Calculated properties

| formula | space group | case | method | remark | result | expt. |
|---|---|---|---|---|---|---|
| SnPbS2 | P4/mmm | - | PW91 | - | Γ-point frequency of the computational cell's topmost phonon branch 130.8 cm⁻¹ | - |
| (11-20) trigonal HfTiVN3 surface | P3m1 | 7.7 Å film | r²SCAN+rVV10 | doubtful: it includes the strain energy of another functional's geometry | surface energy 2.9 J/m^2 | - |
| orthorhombic TiSiO4 (titanium orthosilicate) | Pmn2_1 | - | r2SCAN | doubtful: it includes the strain energy of another functional's geometry | formation energy -3.1 eV/atom | - |
| 1T-TiSSe | P3m1 | - | LDA | - | near-Fermi-level density of states (DOS, window half-width ≈ 0.2 eV) 0.274 states/eV per atom; average electron speed at the Fermi level 3.930 10⁵ m/s | - |
| trigonal BaSi2 | P-3m1 | (11-20) surface, 10.2 Å film | RPBE | - | near-Fermi-level density of states (DOS, window half-width ≈ 0.2 eV) 0.305 states/eV per atom | - |
| trigonal TaWSSe3 | P3m1 | V_Ta (q = 0) defect, 24-atom cell, from the pure elements | r²SCAN+D3(BJ) | - | formation enthalpy 4.0 eV | - |
| (10-10) hexagonal InGaO3 surface | P6_3/mmc | 8.6 Å film | HSE06@PBE | - | valence band maximum below the vacuum level 7.3 eV | - |
| (001) rock-salt sodium bromide surface | - | 9.1 Å film | r2SCAN | doubtful: it includes the strain energy of another functional's geometry | surface energy 0.2 J/m^2 | surface energy 0.178 J/m² ((001) face, extrapolated to 0 K, cleavage or contact angle) |
| 3R-MoSSe | R3m | sheet, 1 layer | HSE06 | doubtful | valence band maximum below the vacuum level 5.7 eV | - |
| (0001) hexagonal Si3As3N surface | P6_3/m | 5.7 Å film | HSE06@PBE | - | E_vac − E_CBM 4.1 eV | - |
| (11-20) rhombohedral InGaPSb surface | R3m | 4.2 Å film | PBE+D3(BJ) | - | calculated band gap 1.5 eV | - |
| (11-20) rhombohedral Mo3Ru3Co surface | R3m | 6.7 Å film | PBEsol | - | surface energy 2.8 J/m^2 | - |